First-principles data

| Compound | Symmetry | System | Method | Remark | Principal ¹⁹F hyperfine value (smallest in size) [MHz] | Principal ¹⁹F hyperfine value (middle in size) [MHz] | Principal ¹⁹F hyperfine value (largest in size) [MHz] | Core-polarization part of the isotropic ¹⁹F hyperfine coupling [MHz] |
|---|---|---|---|---|---|---|---|---|
| wurtzite GaN | P63mc | Al on Ga's site next to F on N's site, charge +1, spin 1/2, about Cs symmetry, nucleus: F with 1 Al at 1.81 Å, part of the defect, 2.66 Å from the atom with the most spin | HSE06 | this charge is never the stable one; in a test radical the isotropic part was over 25% off the all-electron value | 1413 | 1416 | 1692 | -27.9 |